Crystal & Space group & Case & Functional & Remark & Result \\
\hline
ZnCr$_{4}$C$_{2}$P & #187 & (11-20) surface plane, 4.3 Å film & r2SCAN meta-GGA & - & density of states within about 0.2 eV of the Fermi level 0.432 states/eV per atom; spin polarisation near the Fermi level 3.44 %; largest spin moment on one atom 1.587 μB \\
Ru$_{2}$TbP$_{2}$ & #139 & (100) surface plane, 6.0 Å film & HISS & - & density of states within about 0.2 eV of the Fermi level 0.351 states/eV per atom; spin polarisation near the Fermi level 2.54 %; largest spin moment on one atom 6.106 μB \\
PdLaMg & #189 & - & DFT (PBEsol) & - & density of states within about 0.2 eV of the Fermi level 0.709 states/eV per atom \\
Sc$_{5}$C & #166 & - & r2SCAN meta-GGA & - & density of states within about 0.2 eV of the Fermi level 1.380 states/eV per atom \\
Sc$_{4}$CN & #12 & (010) surface plane, 4.9 Å film & r2SCAN meta-GGA & - & density of states within about 0.2 eV of the Fermi level 1.022 states/eV per atom \\
Zr$_{3}$O$_{2}$ & #167 & (10-11) surface plane, 6.9 Å film & r2SCAN+D3(BJ) & - & density of states within about 0.2 eV of the Fermi level 0.677 states/eV per atom \\
NiCoZr$_{4}$ & #97 & - & v2-sregTM & - & density of states within about 0.2 eV of the Fermi level 1.202 states/eV per atom \\
Zn$_{2}$Mg$_{3}$Sr$_{4}$ & #12 & (110) surface plane, 4.3 Å film & r2SCAN meta-GGA & doubtful & density of states within about 0.2 eV of the Fermi level 0.928 states/eV per atom \\
CaScSe2 & P4/mmm & (110) surface, 5.6 Å film & HSE06 hybrid DFT & - & density of states within about 0.2 eV of the Fermi level 0.373 states/eV per atom \\
La4RuIr & Cmmm & (100) surface, 18.8 Å film & DFT-LDA & - & density of states within about 0.2 eV of the Fermi level 0.701 states/eV per atom \\
SnAsSe$_{3}$ & #160 & 2D sheet, 2 layers & DFT-LDA & - & density of states within about 0.2 eV of the Fermi level 0.509 states/eV per atom \\
RhCo2Ni & I4/mmm & - & vdW-DF2 & - & density of states within about 0.2 eV of the Fermi level 1.328 states/eV per atom; mean Fermi velocity 2.359 10⁵ m/s; spin polarisation near the Fermi level -52.86 %; largest spin moment on one atom 1.711 μB \\
body-centered cubic V & - & - & HSE12 & - & density of states within about 0.2 eV of the Fermi level 1.191 states/eV per atom; mean Fermi velocity 5.712 10⁵ m/s \\
Sn$_{5}$In & - & (010) thin film, about 14 Å thick ({110} on the underlying tetragonal axes), with Si for the outermost Sn & r2SCAN meta-GGA & - & density of states within about 0.2 eV of the Fermi level 0.473 states/eV per atom \\
Ni$_{2}$CoFe$_{2}$Mn & #99 & (110) surface plane, 6.9 Å film & r2SCAN meta-GGA & doubtful & density of states within about 0.2 eV of the Fermi level 0.792 states/eV per atom \\
NiFeCaAs$_{2}$ & #119 & - & DFT (PBEsol) & not the ground state & density of states within about 0.2 eV of the Fermi level 0.560 states/eV per atom; spin polarisation near the Fermi level 7.32 %; shear modulus (Hill average) 50.84 GPa; Young's modulus (Hill average) 128.4 GPa; elastic constant C11 180.4 GPa; elastic constant C12 44.34 GPa \\
SnRh$_{8}$ & #139 & (110) surface plane, 11.5 Å film & DFT (PBEsol) & - & density of states within about 0.2 eV of the Fermi level 1.554 states/eV per atom \\
Al$_{2}$Cu$_{3}$NiHf$_{2}$ & #156 & (11-20) surface plane, 6.2 Å film & r2SCAN meta-GGA & - & density of states within about 0.2 eV of the Fermi level 0.649 states/eV per atom \\
TaMn & Pm-3m & (110) surface, 10.7 Å film & DFT (PBEsol) & - & density of states within about 0.2 eV of the Fermi level 0.898 states/eV per atom \\
In$_{2}$Se & - & (001) thin film, about 9 Å thick, with Li for the outermost In & HSE06 hybrid DFT & - & density of states within about 0.2 eV of the Fermi level 0.083 states/eV per atom \\
LaYAgZn & P4mm & (110) surface, 10.2 Å film & DFT (PBEsol) & - & density of states within about 0.2 eV of the Fermi level 1.101 states/eV per atom \\
Pd$_{2}$Pt$_{8}$Rh & #12 & (100) surface plane, 6.8 Å film & DFT-LDA & - & density of states within about 0.2 eV of the Fermi level 1.768 states/eV per atom \\
Zn$_{2}$Pt$_{3}$ & #166 & (0001) surface plane, 10.6 Å film & DFT-LDA & - & density of states within about 0.2 eV of the Fermi level 0.498 states/eV per atom \\
GaRhRuZr & #216 & (110) surface plane, 8.8 Å film & rev-vdW-DF2 & - & density of states within about 0.2 eV of the Fermi level 0.482 states/eV per atom \\